| formula | theory | remark | n-type Schottky barrier [eV] | p-type Schottky barrier [eV] |
|---|---|---|---|---|
| AlP(001) covered by LaRh3 | r²SCAN with HSE06 band edges | this method failed its lab check | 0.77 | 1.48 |